CaSnN2 (calcium tin nitride) (space group Pmmn); PET-OMat-S (machine-learned potential) (remark: without LO-TO splitting); top zone-centre optical mode 699 1/cm
Zr2BAs (space group Cmcm); PET-OMat-S (machine-learned potential) (remark: without LO-TO splitting); top zone-centre optical mode 424 1/cm